r²SCAN-D4/SMD//B3LYP-D4 gives the aqueous cleavage of the Ge-N bond of GeF3-NH2 (a cluster model of the oxidised surface of a nitride of Ge) by OH⁻ (3 further explicit waters, etchant at 1 mol/L, associative path) (remark: this method missed its lab check) a Gibbs free energy of the reactant complex relative to the separated reactants at 25 °C of 28.4 kJ/mol, a ΔG‡(TS1) vs. separated reactants (Ge–O formation + H transfer, 25 °C) of 32.4 kJ/mol, a relative free energy ΔG of the adduct IM1 at 25 °C (separated reactants taken as zero) of -96.6 kJ/mol, a Gibbs free energy change from the separated reactants to the second intermediate, an adduct, at 25 °C of -74.2 kJ/mol, a ΔG‡ of TS3 (step with 2 H transfers) with respect to the separated reactants at 25 °C of -79.8 kJ/mol and a Gibbs free energy change for forming the third intermediate (adduct) from the isolated reactants at 25 °C of -141.0 kJ/mol.

r2SCAN gives interstitial nitrogen in an a-Ta<sub>2</sub>O<sub>5</sub> stack contacted on both sides by TiN(001) electrodes, with an O excess of 5.2 nm⁻² (0.8 Å from the electrode's outer plane at interface 1, 8.6×10¹³ per cm²) (remark: one site in one model; not checked against measurements) a formation energy with E<sub>F</sub> at the electrode Fermi level, relative to N<sub>2</sub> molecules of 1.92 eV.

ωB97M-V/SMD//B3LYP-D4 gives the Si–N bond-breaking reaction between H3PO4 and SiF3-NHSi(OH)3 (silicon nitride in the cluster approximation) under aqueous conditions (3 extra explicit H2O, [etchant] = 1 M, associative alternative to the lowest pathway found) (remark: this method missed its lab check; rough, as a constrained structure stands in for a saddle; the vibrations don't confirm a saddle; ωB97M-V's Si-N barriers are far below those from measured etch rates) a Gibbs free energy barrier at 25 °C (largest rise from the reactants or any preceding minimum) of 46.6 kJ/mol.

HSE06 on r²SCAN geometries predicts that an O atom (bonded to 2 In and 2 Ga; 2.79 Å from the defect) at an O vacancy with one H 3.6 Å away (charge -1; as H on metal; the missing O was bonded to 3 In and 1 Ga; the metals nearest to the vacant site are Ga at 1.3 Å, In at 1.7 Å, In at 2.6 Å, In at 2.6 Å and In at 3.7 Å) in a-InGaO (In:Ga = 3:1) (remark: such values missed their lab check; a learned potential made the glass; metals trap two of the electrons, and in HSE06 such forms are almost never as stable as charge +1) has an electric quadrupole coupling constant C_Q of the O-17 nucleus of -2.22 MHz.

HSE06 on r²SCAN geometries gives an O atom (bonded to 2 Ga and 1 Zn; 2.99 Å from the defect) at an O vacancy holding one H (charge +1; as H on metal; the missing O was bonded to 2 Ga and 1 Zn; nearest metals Ga at 1.6 Å, Zn at 1.9 Å, Ga at 2.1 Å, Zn at 3.4 Å and Zn at 3.7 Å) in a-GaZnO (Ga:Zn = 2:1) (remark: such values missed their lab check; a learned potential made the glass) an electric quadrupole coupling constant C_Q of the O-17 nucleus of 5.64 MHz.

LAK on r²SCAN geometries predicts that an In atom (bonded to 6 O; to 5 O without the defect; 3.68 Å from the defect) at an O vacancy with one H 3.9 Å away (charge -1; as H on metal; the missing O was bonded to 1 In and 3 Zn; the metals nearest to the vacant site are In at 1.7 Å, Zn at 1.8 Å, In at 2.4 Å, In at 2.5 Å and Zn at 3.2 Å) in amorphous In-Zn oxide (In:Zn = 1:2) (remark: such values missed their lab check, which had only other elements; a learned potential made the glass; it may ionize in a larger cell; metals trap two of the electrons, and in HSE06 such forms are almost never as stable as charge +1; includes a lasting rearrangement of the glass) has a ¹¹⁵In quadrupolar coupling constant C_Q of -220 MHz.

r²SCAN on r²SCAN+rVV10 geometries predicts that a Cl atom (bonded to 3 Y of the surface) of reacted HfCl4 (split into Cl3Hf (on O and Y) and Cl (on Y)) on hydroxylated bixbyite Y2O3(111), with 3.1 bridging OH per nm² (coverage 0.52 per nm²) (remark: other products may be lower) has a Bader charge on Cl in the ground state of -0.82 e, a final-state Bader charge of Cl, including the core-hole charge of -0.01 e and a gain in QTAIM electron population of the adsorbate due to the core hole (exaggerates the charge transfer) of 0.16.

r²SCAN+rVV10 gives a vacancy of Sn beside an adatom of H in free-standing monolayer 1T-SnS2 (remark: not checked against measurements) a neutral formation energy from H<sub>2</sub> gas and α-Sn of 3.88 eV.

binary-encounter-Bethe (BEB) theory on G0W0 levels//ωB97X-D3(BJ) gives gaseous B(vinyl) (name: vinylboron) (remark: not checked against measurements) a Maxwellian-averaged ionization rate coefficient at an electron temperature of 2 eV of 3.4e-16 m³/s, a Maxwellian-averaged ionization rate coefficient at an electron temperature of 3 eV of 2.2e-15 m³/s, a Maxwellian-averaged ionization rate coefficient at an electron temperature of 5 eV of 1.2e-14 m³/s and a Maxwellian-averaged ionization rate coefficient at an electron temperature of 10 eV of 5.6e-14 m³/s.

DD-PBE0 on HSE06 geometries predicts that an Au<sub>In</sub> center in c-indium oxide (charge +1, spin 1/2, on the In site with 6 O at a mean 2.18 Å, about Ci symmetry, nucleus: In with 6 O at 2.12 to 2.27 Å, 3.38 Å from the atom with the most spin, mean of 2 alike) (remark: this charge is never the stable one; the isotropic part lacks core polarization) has an indium-115 isotropic HFC constant of -47.1 MHz and an axial component of the ¹¹⁵In hyperfine tensor, (A∥ − a<sub>iso</sub>)/2 of 1.13 MHz.

LAK ΔSCF on r²SCAN geometries gives the nearest metal to an H on metal at an O vacancy holding one H (charge +1) in a-InGaO (In:Ga = 2:1) (remark: not checked against measurements; a learned potential made the glass; without the cell's charged background, about 0.2 eV higher per unit of positive charge; some sites include a lasting rearrangement of the glass) an In 3d binding energy minus its mean value in the defect-free film (averaged over 10 In sites) of 0.20 eV, a min. ΔBE(In 3d) (10 In sites, vs. mean In BE of the defect-free film) of -0.29 eV, an E<sub>b</sub>(In 3d, highest of 10 In sites) − E<sub>b</sub>(In 3d, defect-free film mean) of 0.58 eV, a ΔBE(In 3d) vs. the defect-free film's In mean, avg. of the 3 sites bonded to 4 O + 1 H of 0.17 eV and a ΔBE(In 3d) vs. the defect-free film's In mean, avg. of the 5 sites bonded to 5 O + 1 H of 0.28 eV.

ωB97M-V/SMD//B3LYP-D4 with no outer waters predicts that [Cd(SO<sub>4</sub>)<sub>2</sub>(H<sub>2</sub>O)<sub>4</sub>]²⁻ dissolved in water (octahedral, singlet, ligand bound by 2 sulfuryl O; ligand, in any protonation state: sulfate) has a Cd–O (ligand sulfuryl) Wiberg bond order of 0.12 and a Wiberg bond index (WBI) of the Cd–water bond of 0.10.

PBEsol gives the band of the symmetric Si-H stretch of SiH3 bonded to Si (one mode per cell) at the reacting site after the step Si2H6(g) → SiH3* + SiH3* (at two bonded surface atoms (bare Si and bare Ge)) on (110)-oriented silicon with hydrogen surface termination outside the reaction site (1.3 nm² cell) (remark: not checked against measurements; the product may have lower forms) an IR intensity per cell from the dynamic dipole normal to the surface of 6.2 km/mol.

DD-r²SCAN gives Li<sub>Al</sub>–Zn<sub>Al</sub> in wurtzite aluminum nitride (in its lowest form at each charge) (remark: not checked against measurements) a relaxation volume for q = -1, E<sub>F</sub> at the VBM of 8.1 Å^3, a relaxation volume of the defect with charge -1, electron chemical potential at the CBM of 1.1 Å^3, a linear strain dependence of the formation energy under in-plane biaxial tension on (001), defect charge -1, Fermi level pinned at the valence band edge of -308 meV/%, a strain sensitivity of the defect formation energy under [100] uniaxial tensile stress, signed minimum over orientations (q = -1, Fermi level at VBM) of -130 meV/% and a maximum strain derivative of the defect formation energy over orientations, uniaxial tension along [100], charge state -1, Fermi level at the VBM of -99 meV/%.

r2SCAN gives B on Ga's site next to Ca on Ga's site in wurtzite GaN [P63mc] (in its lowest form at each charge) (remark: not checked against measurements) a min eig(P<sub>ij</sub>), elastic dipole tensor, q = -1, E<sub>F</sub> − E<sub>VBM</sub> = 0 (positive for expansion) of -2.7 eV, a middle eigenvalue of the elastic dipole tensor, charge state -1, E<sub>F</sub> at the valence band maximum (positive for lattice expansion) of -2.1 eV and a largest eigenvalue of the defect force-dipole tensor at charge -1, with the Fermi level at the valence band edge (positive when the defect expands the lattice) of 12.4 eV.

r2SCAN gives a Ga atom (bonded to 4 O; 2.44 Å from the defect) at interstitial H (charge -1; as a hydroxyl; nearest metals Ga at 2.4 Å, In at 2.8 Å, In at 3.0 Å, In at 3.2 Å and Ga at 3.2 Å) in amorphous indium gallium zinc oxide with an atomic ratio of In:Ga:Zn = 3:2:1 (remark: such values missed their lab check; a learned potential made the glass; it may ionize in a larger cell; metals trap two of the electrons, and in HSE06 such forms are almost never as stable as charge +1; includes a lasting rearrangement of the glass) a ⁷¹Ga C_Q of 21.8 MHz and an asymmetry η<sub>Q</sub> of the quadrupole coupling tensor of 0.59.

DD-r²SCAN gives N on O's site next to interstitial H in alpha-quartz SiO2 [P3221] (net spin 1 μB at charge -1 and 0 μB at charge -2, in a metastable form at charge -2) (remark: one charge is never the lowest (negative U); the pair isn't bound at some charges; one vibration describes it poorly; such values missed their lab check) a S (q = -1, from the q = -2 geometry) of 24, an effective phonon frequency ħΩ for charge state -1 in the -1/-2 configuration coordinate diagram of 103 meV, an effective phonon frequency ħΩ for charge state -2 in the -1/-2 configuration coordinate diagram of 49 meV and an emission linewidth at 0 K for hole capture by the -2 charge state of 0.57 eV.

r2SCAN gives BP (space group F-43m) doped with Mg to 2.7×10²¹ cm⁻³ (6.25% substitution of B) (periodic array of neutral dopants, at the undoped r2SCAN lattice, no spin-orbit coupling) (remark: the same calculation in HSE06 missed its lab check) a computed band gap change of the undoped host at the same hole concentration in a jellium background of 0.039 eV, an optical effective mass of the undoped host with the same number of holes in a jellium background of 0.448 m₀ and a bare plasma frequency ω<sub>p</sub> of the pristine host at equal hole density in a uniform neutralising background of 2.87 eV.

LAK on r²SCAN geometries gives a Ga atom (bonded to 4 O; 3.71 Å from the defect) at an O vacancy holding one H (charge -1; as H on metal; the missing O was bonded to 1 In, 1 Ga and 1 Zn; nearest metals Zn at 1.7 Å, In at 2.0 Å, Ga at 2.6 Å, Ga at 3.4 Å and Ga at 3.6 Å) in amorphous InGaZnO<sub>4</sub> cooled from the melt at 3 K/ps (remark: such values missed their lab check; a learned potential made the glass; metals trap two of the electrons, and in HSE06 such forms are almost never as stable as charge +1) a ⁷¹Ga C_Q of -26.1 MHz.

r²SCAN+rVV10 gives a C atom (bonded to 3 H and N; one of 2 alike) of intact adsorbed HNMe2 on hydroxylated monoclinic ZrO2(-111), with 4.5 bridging OH per nm² (coverage 0.75 per nm²) a minimum bond distance r<sub>min</sub>(C–H) of 1.09 Å, a longest C–H bond length of 1.10 Å, an internuclear distance of the carbon-nitrogen bond of 1.47 Å and a height above the topmost non-hydrogen atom of the adsorbate-free surface of 1.5 Å.

r²SCAN+rVV10 predicts that the reaction Sr-O + H2 → Sr-H + H-O of one molecule with one Sr-O bond in a-SrTiO<sub>3</sub> (at one 2.48 Å bond picked as typical, with the attacked Sr bonded to 6 O, and the leaving O to 1 Ti and 3 Sr at angles of 99°, 110° and 149° to the bond, in the product) (remark: a learned potential made the glass; other bonds change too; reducing the cations instead may be far more favourable; the attacked bond doesn't fully break) has a distance of the departing oxygen atom from the attacked strontium atom of 2.58 Å, a Sr(attacked)–H(attacking, from the molecule) distance of 2.46 Å, an interatomic distance between the reacting molecule's attacking H and the migrating H of 3.19 Å and a distance between the leaving O and the transferred H of 0.98 Å.

PBE0-D3(BJ)/SMD//B3LYP-D4 with no outer waters gives the aqueous conversion of [VF(OH)2(H2O)3] (octahedral, triplet) to [VF(OH)2(H2O)2] (trigonal bipyramidal, triplet) (balanced by liquid water) (remark: not checked against measurements) a standard Gibbs energy change at 25 °C of -12.0 kJ/mol.

r2SCAN predicts that diffusion of P along the fcc Ir Σ5 (310)[001] symmetric tilt GB (remark: this method missed its lab check) has a segregation energy relative to the most stable site in bulk Ir (negative = favourable) of -2.36 eV.

HSE06 on r²SCAN geometries predicts that an O atom (bonded to 1 In and 3 Zn; 3.53 Å from the defect) at an O vacancy (charge 0; the missing O was bonded to 2 In and 2 Zn; nearest metals Zn at 1.6 Å, In at 1.9 Å, In at 2.4 Å, Zn at 2.6 Å and Ga at 3.3 Å) in amorphous indium gallium zinc oxide with an atomic ratio of In:Ga:Zn = 1:1:2 (remark: such values missed their lab check; a learned potential made the glass) has an electric quadrupole coupling constant C_Q of the O-17 nucleus of 2.96 MHz.